near-interface Ti_Si in SiO$_2$/4H-SiC (polar faces), 1.3 Å into the 4H-SiC from interface 2, the C face, (000-1), of 4H-SiC against SiO2, at a site bonded to 4 C by TASK (remark: one site in one model; one charge is only metastable; includes a wider rearrangement of the stack; not converged with the cell's size; its depth differs with its charge) -> Fermi level above the 4H-SiC VBM at which charge states -2 and -3 have equal formation energy 4.04 eV